Compound & Space group & Method & Result \\
\hline
CuAl$_3$N$_2$S$_2$ & P-4m2 & HISS & volume 13.8 Å³/atom \\
Ba$_3$Sc$_4$O$_9$ & R-3 & HSE06 & volume 14.3 Å³/atom \\
Pt$_5$AgP & P4/mmm & OFR2 & formation energy -0.19 eV/atom \\
Y$_2$PTe & C2/m & r²SCAN & lattice constant a 7.144 Å; lattice constant b 4.127 Å; lattice constant c 7.435 Å; density 5.380 g/cm³; mean distance to the nearest neighbour 2.888 Å; mean distance from Te to its 6 nearest neighbours 3.135 Å \\